With r²SCAN, we obtain for GeHgMnS₃ in Cmcm a sizes of spin moments (with spin-orbit coupling, Mn) of 3.53 μB.
Calculations on the calcium nickel boride CaNi₄B₄ in P4₂/n with r²SCAN yield a mean Bader basin volume (Ca) of 12.2 Å³, a mean Bader basin volume (Ni) of 11.1 Å³ and a mean Bader basin volume (B) of 9.2 Å³.